{"formula": "Ga3SeS2", "case": "Cd atom occupying a Ga lattice site (site 4 of 6) in a sheet, site fraction 1/18", "xc": "DFT-r2SCAN", "ΔE_sub [eV]": 1.3}
{"formula": "L12 Fe3Ni(1 1 1) surface", "case": "8.0 Å slab", "xc": "DFT-PBEsol", "remark": "doubtful", "density of states N(E) averaged over approximately E_F ± 0.2 eV [states/eV per atom]": 1.292}
{"formula": "BaSrIr2", "sg": "Pmc21", "xc": "DFT-PBEsol", "ΔH_f [eV/atom]": -0.2}
{"formula": "BaIr2Sn2(0 1 0) surface", "sg": "Fddd", "case": "5.8 Å slab", "xc": "DFT-PBEsol", "density of states N(E) averaged over approximately E_F ± 0.2 eV [states/eV per atom]": 0.708}
{"formula": "Sc3Pt2Sn3(10-10) surface", "sg": "P-62m", "case": "6.4 Å slab", "xc": "HISS", "remark": "doubtful: it includes the strain energy of another functional's geometry", "surface energy per unit area [J/m^2]": 1.5}
{"formula": "KInSe(1 1 0) surface", "sg": "Cmcm", "case": "11.8 Å slab", "xc": "DFT-r2SCAN", "surface energy per unit area [J/m^2]": 0.5}
{"formula": "Zr2Zn3Al3", "sg": "Pmmm", "case": "Ti atom occupying a Zr lattice site, site fraction 1/8", "xc": "DFT-HSE06", "density of states N(E) averaged over approximately E_F ± 0.4 eV [states/eV per atom]": 0.247}
{"formula": "SnHfNb2S8", "sg": "P2/m", "case": "neutral Nb vacancy (site 1 of 2), 24-atom host supercell", "xc": "r²SCAN+D3(BJ)-ATM", "remark": "doubtful: the cell, or its vacuum, may be too small for this result", "density of states N(E) averaged over approximately E_F ± 0.4 eV [states/eV per atom]": 0.431}
{"formula": "In4AlN5(0 1 0) surface", "sg": "Cm", "case": "3.4 Å slab", "xc": "HISS", "remark": "doubtful: the cells may differ in a second way, such as a distortion that only some of them made, so their differences needn't come from the stated change", "theoretical minimum direct band gap [eV]": 2.542}
{"formula": "MoPt5", "sg": "Cmmm", "xc": "MACE-MPA-0 (machine-learned potential)", "bulk elastic modulus [GPa]": 262}
{"formula": "Au3InBi2", "sg": "C2/m", "xc": "HISS", "remark": "doubtful", "density of states N(E) averaged over approximately E_F ± 0.4 eV [states/eV per atom]": 0.263}
{"formula": "Y3SbO7", "sg": "Cmcm", "case": "Hf atom occupying an Y lattice site (8-fold site), site fraction 1/12", "xc": "MS-PBEl", "remark": "doubtful", "net spin magnetization integrated over the cell [μ_B]": 0.000, "highest spin magnetic moment among all atomic sites [μ_B]": 0.000}
{"formula": "BaCa2Zn11", "sg": "Immm", "xc": "DFT-HSE06", "theoretical electronic band gap [eV]": 0.0}
{"formula": "MoVSeTe3", "sg": "C2/m", "xc": "rVV10", "cell length a [Å]": 27.94, "cell parameter along the b axis [Å]": 3.555, "c lattice constant [Å]": 6.167, "mass per unit volume [g/cm³]": 6.742, "average nearest-neighbor distance [Å]": 2.621, "angle β between the conventional lattice vectors a and c [degrees]": 101.7}
{"formula": "CdHg3ZnSe5", "sg": "Imm2", "case": "Cl atom occupying a Se lattice site (site 4 of 5), site fraction 1/15", "xc": "DFT-r2SCAN", "ΔE_sub [eV]": -0.1}
{"formula": "SrMgLaIn(1 1 0) surface", "sg": "P4mm", "case": "8.4 Å slab", "xc": "DFT-r2SCAN", "vacuum work function [eV]": 3.1}
{"formula": "Au5Cu(0 1 0) surface", "sg": "Amm2", "case": "4.3 Å slab", "xc": "DFT-r2SCAN", "average nearest-neighbor distance [Å]": 2.691, "vertical distance between the film's topmost and bottommost nuclei [Å]": 2.878, "minimum distance between any two atoms [Å]": 2.380}
{"formula": "Mg2Ge2PSbAs2", "sg": "C2", "xc": "DFT-PBEsol", "conduction-band effective mass [m_e]": 0.09}
{"formula": "Mg14YSn", "sg": "P-6m2", "case": "neutral Mg vacancy (next to 10 Mg and 2 Sn), 32-atom cell, μ_i = μ_i(pure element)", "xc": "DFT (LDA)", "remark": "doubtful: it includes the strain energy of another functional's geometry", "energy of formation [eV]": 1.0}
{"formula": "Ti4TaRu5", "sg": "P4/mmm", "case": "(110) surface, 8.7 Å film", "xc": "vdW-DF3-opt2", "density of states N(E) averaged over approximately E_F ± 0.2 eV [states/eV per atom]": 0.716}
{"formula": "Sr2TeBr2", "sg": "R-3m", "case": "sheet, 3 layers", "xc": "DFT-r2SCAN", "E_vac − E_VBM [eV]": 6.1}
{"formula": "FeIr2Rh(1 0 0) surface", "sg": "I4/mmm", "case": "3.8 Å slab", "xc": "DFT-r2SCAN", "vacuum work function [eV]": 5.1}
{"formula": "CaPtAl4", "sg": "Cmcm", "xc": "DFT-HSE06", "density of states N(E) averaged over approximately E_F ± 0.4 eV [states/eV per atom]": 0.262}
{"formula": "Zr2N2O(0 1 0) surface", "sg": "C2/m", "case": "8.5 Å slab", "xc": "DFT-r2SCAN", "surface energy per unit area [J/m^2]": 1.3}
{"formula": "BaCa2Zn2Ga2", "sg": "R-3m", "case": "(11-20) surface, 4.5 Å film", "xc": "PET-MAD-S 1.6 (machine-learned potential)", "surface energy per unit area [J/m^2]": 0.7}
{"formula": "Pb5SSe2Te2(1 1 0) surface", "sg": "I4mm", "case": "8.8 Å slab", "xc": "DFT-PBEsol", "E_vac − E_VBM [eV]": 4.6}
{"formula": "Bi5SbS2Te7", "sg": "Cm", "case": "2D sheet, 1L", "xc": "HSE06+D3(BJ)", "theoretical minimum direct band gap [eV]": 1.475, "directionally averaged hole effective mass (harmonic mean) [m_e]": 0.521}
{"formula": "Zr2MoRh", "sg": "Fm-3m", "xc": "DFT-PBEsol", "elastic stiffness constant C44 [GPa]": 57.66, "VRH Poisson's ratio": 0.315, "polycrystalline longitudinal sound velocity [km/s]": 5.479, "shear sound speed (polycrystalline) [km/s]": 2.847, "θ_D from elastic constants [K]": 366.4}
{"formula": "Ti8C3N2(1 1 0) surface", "sg": "C2/m", "case": "10.2 Å slab", "xc": "DFT-r2SCAN", "average nearest-neighbor distance [Å]": 2.046, "vertical distance between the film's topmost and bottommost nuclei [Å]": 8.765, "minimum distance between any two atoms [Å]": 1.960}
{"formula": "IrSnSe4", "sg": "C2/m", "case": "Cl atom occupying a Se lattice site (next to 1 Ir and 2 Sn), site fraction 1/24", "xc": "r²SCAN+D3(BJ)", "cell length a [Å]": 11.55, "cell parameter along the b axis [Å]": 3.730, "c lattice constant [Å]": 6.618, "avg. dopant–NN distance (3 neighbors) [Å]": 2.705, "ΔV_atom/V_atom [%]": 0.466}
{"formula": "Ag12CuIn3", "sg": "P4/mmm", "case": "neutral In vacancy (site 1 of 2), 32-atom cell, from the pure elements", "xc": "SevenNet-0 (machine-learned potential)", "energy of formation [eV]": 0.9}
{"formula": "TiNb5Ni9", "sg": "Cm", "xc": "HSE12", "density of states N(E) averaged over approximately E_F ± 0.4 eV [states/eV per atom]": 0.517}